amorphous InGaZnO4, Zn atom (with a share of the trapped electrons; neighbours O at 2.02, 2.04 and 2.05 Å; nearest metal In at 2.52 Å; 3.48 Å from the defect) at interstitial H (charge -1; as a hydroxyl; nearest metals Zn at 2.6 Å, Ga at 2.7 Å, In at 2.7 Å, Zn at 2.8 Å and Ga at 2.8 Å) by r²SCAN (remark: a learned potential made the glass; metals trap two of the electrons, and in HSE06 such forms are almost never as stable as charge +1) → gain of s electrons in the atom's sphere (relative to the same atom without the defect) 0.07